Crystal	Space group	Case	Method	Remark	Result
copper dialuminide (CuAl2)	No. 63	-	DFT (PBE)	-	DOS within ~0.2 eV of E_F 0.344 states/eV per atom
B19 TiPt	-	-	DFT (PBEsol)	without LO-TO splitting	highest optical phonon frequency at Γ 258 cm^-1
Be2C	Fm-3m	at 10 GPa	GW (G0W0@PBE)	-	computed energy gap 2.0 eV
D022-TiGa3	I4/mmm	+1% biaxial strain in the (001) plane	rev-vdW-DF2	-	DOS within ~0.2 eV of E_F 0.393 states/eV per atom; average v_F 5.165 10⁵ m/s; E(ε) − E(0) 2.221 meV per atom; mean in-plane normal stress in the tension-positive convention 2.396 GPa